When vacancy-mediated migration of Au in dititanium nitride (P4_2/mnm) (substituting for Ti, as a complex with a vacant Ti site) is calculated with optB86b-vdW on r²SCAN geometries (remark: the same calculation in r2SCAN missed its lab check), the extrinsic diffusion activation energy (fixed vacancy concentration) is 0.80 eV.
When an In atom (with a share of the trapped electrons; neighbours O at 2.14, 2.23 and 2.27 Å; nearest metal In at 2.88 Å; 3.55 Å from the defect) at interstitial H (charge -1; as a hydroxyl; nearest metals Zn at 2.2 Å, In at 2.4 Å, In at 2.6 Å, Ga at 2.7 Å and Zn at 3.2 Å) in amorphous In-Ga-Zn-O (In:Ga:Zn = 4:1:1) is calculated with r²SCAN ΔSCF (remark: not checked against measurements; a learned potential made the glass; the structure isn't a minimum in HSE06; metals trap two of the electrons, and in HSE06 such forms are almost never as stable as charge +1; includes a lasting rearrangement of the glass; without the cell's charged background, about 0.2 eV higher per unit of positive charge), the In 3d chemical shift in binding energy, referenced to the average of all In sites in the defect-free film is -0.19 eV.
We ran r²SCAN+rVV10 on a freestanding 8-cation-layer (-201) slab cleaved from bulk C2/m β-Ga2O3 (indexing cell: 12.2 × 3.0 × 5.8 Å, adsorbates: none) (remark: not checked against measurements) and found that its out-of-plane distance between metal-ion layers 1 and 2, numbered from each free surface and averaged over the two is 1.343 Å, its out-of-plane distance between metal-ion layers 2 and 3, numbered from each free surface and averaged over the two is 3.030 Å, its out-of-plane distance between metal-ion layers 3 and 4, numbered from each free surface and averaged over the two is 1.832 Å and its out-of-plane distance between metal-ion layers 4 and 5, numbered from each free surface and averaged over the two is 2.843 Å.
When Al on Cu's site in Cu (Fm-3m) is calculated with r²SCAN + defect scattering theory, the dρ_0/dc (c → 0) is 1.15 μΩ cm per at.%.